Simulation summary

Co8P8Te5Se3 (space group P1) | HSEsol | volume: 15.4 Å³ per atom
(0001) D019 Ni3In surface, 8.3 Å thick layer | GGA-PBEsol | density of states within about 0.2 eV of the Fermi level: 1.194 states/eV per atom | spin polarisation near the Fermi level: -60.64 % | largest spin moment on one atom: 0.329 μB
MgSc3O (space group Pm-3m), neutral vacant Sc site (VSc), calculated in a cell of 40 atoms | DFT-LDA | density of states within about 0.4 eV of the Fermi level: 0.784 states/eV per atom
(1 1 0) ScHfIrCu surface (space group F-43m), 11.4 Å thick layer | vdW-DF-cx (remark: doubtful: it includes the strain energy of another functional's geometry) | surface energy: 1.99 J/m²